Computed values

| crystal | symmetry | system | theory | result | expt. |
|---|---|---|---|---|---|
| Ba3HfO9Zr2 | P-3m1 | In_Ba (site 2 of 2), 1 in 6 | DFT-PBE | length of lattice vector a 5.969 Å; cell parameter along the c axis 7.274 Å; average distance from the impurity site to the 12 nearest atoms 2.974 Å; lattice volume change on a per-atom basis -0.538 % | - |
| Al3BN4 | Cmc2_1 | Zn_Al (site 2 of 2), 1 in 18 | DFT-r2SCAN | length of lattice vector a 6.030 Å; cell length b 10.32 Å; cell parameter along the c axis 4.738 Å; average distance from the impurity site to the 4 nearest atoms 1.968 Å; lattice volume change on a per-atom basis 0.484 % | - |
| Cl3PY2 | P4/mmm | - | DFT-PBEsol | length of lattice vector a 5.472 Å; cell parameter along the c axis 5.229 Å | - |
| HfO4Si | Cmmm | - | DFT-PBEsol | length of lattice vector a 6.329 Å; cell length b 6.501 Å; cell parameter along the c axis 2.945 Å; ρ 7.414 g/cm3; average distance from each atom to its closest neighbor 1.848 Å; shortest nearest-neighbor distance 1.768 Å | HfO4Si (hafnon (zircon type), I41/amd): density = 6.97 g/cm³ |